formula & space group & method & result \\
\hline
Co2RuGeSi2 & No. 99 & HSE06 hybrid DFT & elastic constant C13 154.9 GPa; elastic constant C33 346.1 GPa; elastic constant C44 37.93 GPa; maximum site-projected spin moment 1.167 μ_B; Poisson's ratio νH in the Hill approximation 0.376; longitudinal sound velocity vl (polycrystalline) 5.996 km s⁻¹ \\
AlTi2Si & No. 123 & N12 & elastic constant C13 91.81 GPa; elastic constant C33 215.7 GPa; elastic constant C44 142.9 GPa; Poisson's ratio νH in the Hill approximation 0.219; longitudinal sound velocity vl (polycrystalline) 7.712 km s⁻¹; speed of sound (shear waves, polycrystal) 4.625 km s⁻¹ \\
ZnCdMg2O4 & No. 99 & DFT (PBEsol) & elastic constant C13 119.7 GPa; elastic constant C33 197.8 GPa; elastic constant C44 76.24 GPa; Poisson's ratio νH in the Hill approximation 0.307; longitudinal sound velocity vl (polycrystalline) 6.585 km s⁻¹; speed of sound (shear waves, polycrystal) 3.475 km s⁻¹ \\
PtTi2 & No. 139 & BEEF-vdW & elastic constant C13 122.0 GPa; elastic constant C33 207.7 GPa; elastic constant C44 98.04 GPa; Poisson's ratio νH in the Hill approximation 0.295; longitudinal sound velocity vl (polycrystalline) 5.071 km s⁻¹; speed of sound (shear waves, polycrystal) 2.735 km s⁻¹ \\
PdBaO3 & No. 182 & SG4 & elastic constant C13 60.58 GPa; elastic constant C33 230.1 GPa; elastic constant C44 36.66 GPa; Poisson's ratio νH in the Hill approximation 0.332; longitudinal sound velocity vl (polycrystalline) 4.824 km s⁻¹; speed of sound (shear waves, polycrystal) 2.421 km s⁻¹ \\
ordered Sr0.5Ca0.5S & No. 166 & DFT (PBEsol) & elastic constant C13 37.46 GPa; elastic constant C33 97.44 GPa; elastic constant C44 46.14 GPa; Poisson's ratio νH in the Hill approximation 0.230; longitudinal sound velocity vl (polycrystalline) 5.735 km s⁻¹; speed of sound (shear waves, polycrystal) 3.396 km s⁻¹ \\
B5PAs3Sb & R3m & DFT (PBEsol) & elastic constant C13 41.40 GPa; elastic constant C33 332.7 GPa; elastic constant C44 109.0 GPa; Poisson's ratio νH in the Hill approximation 0.157; empirically estimated Vickers hardness 18.17 GPa; longitudinal sound velocity vl (polycrystalline) 7.597 km s⁻¹ \\
HfZnAg2Te4 & No. 121 & DFT (PBEsol) & elastic constant C13 42.34 GPa; elastic constant C33 55.98 GPa; elastic constant C44 9.90 GPa; Poisson's ratio νH in the Hill approximation 0.414; longitudinal sound velocity vl (polycrystalline) 3.047 km s⁻¹; speed of sound (shear waves, polycrystal) 1.168 km s⁻¹ \\
BiCa2I & No. 166 & r2SCAN meta-GGA & elastic constant C13 14.77 GPa; elastic constant C33 38.60 GPa; elastic constant C44 13.20 GPa; Poisson's ratio νH in the Hill approximation 0.260; longitudinal sound velocity vl (polycrystalline) 3.085 km s⁻¹; speed of sound (shear waves, polycrystal) 1.758 km s⁻¹ \\
PbMn3 & No. 194 & DFT (PBEsol) & elastic constant C13 96.58 GPa; elastic constant C33 271.6 GPa; elastic constant C44 61.07 GPa; maximum site-projected spin moment 1.608 μ_B; Poisson's ratio νH in the Hill approximation 0.307; longitudinal sound velocity vl (polycrystalline) 4.390 km s⁻¹ \\
Pd2Ba & No. 191 & DFT-LDA & elastic constant C13 42.61 GPa; elastic constant C33 84.73 GPa; elastic constant C44 22.75 GPa; Poisson's ratio νH in the Hill approximation 0.343; longitudinal sound velocity vl (polycrystalline) 3.716 km s⁻¹; speed of sound (shear waves, polycrystal) 1.816 km s⁻¹ \\
AlZnSbTe & No. 160 & DFT (PBEsol) & elastic constant C13 28.33 GPa; elastic constant C33 98.26 GPa; elastic constant C44 23.43 GPa; Poisson's ratio νH in the Hill approximation 0.280; longitudinal sound velocity vl (polycrystalline) 4.173 km s⁻¹; speed of sound (shear waves, polycrystal) 2.307 km s⁻¹ \\
TaTiNbAu & P4mm & DFT (PBEsol) & elastic constant C13 137.2 GPa; elastic constant C33 249.1 GPa; elastic constant C44 68.67 GPa; Poisson's ratio νH in the Hill approximation 0.355; longitudinal sound velocity vl (polycrystalline) 4.466 km s⁻¹; speed of sound (shear waves, polycrystal) 2.118 km s⁻¹ \\
Cd2BeSeTe2 & P3m1 & DFT (PBEsol) & elastic constant C13 33.37 GPa; elastic constant C33 97.63 GPa; elastic constant C44 14.70 GPa; Poisson's ratio νH in the Hill approximation 0.335; longitudinal sound velocity vl (polycrystalline) 3.593 km s⁻¹; speed of sound (shear waves, polycrystal) 1.791 km s⁻¹ \\
GaNaGeO4 & No. 82 & DFT (PBEsol) & elastic constant C13 38.89 GPa; elastic constant C33 47.82 GPa; elastic constant C44 32.07 GPa; Poisson's ratio νH in the Hill approximation 0.291; longitudinal sound velocity vl (polycrystalline) 4.548 km s⁻¹; speed of sound (shear waves, polycrystal) 2.467 km s⁻¹ \\
Al2PBi & No. 122 & DFT (PBEsol) & elastic constant C13 48.39 GPa; elastic constant C33 89.79 GPa; elastic constant C44 43.63 GPa; Poisson's ratio νH in the Hill approximation 0.276; longitudinal sound velocity vl (polycrystalline) 4.692 km s⁻¹; speed of sound (shear waves, polycrystal) 2.610 km s⁻¹ \\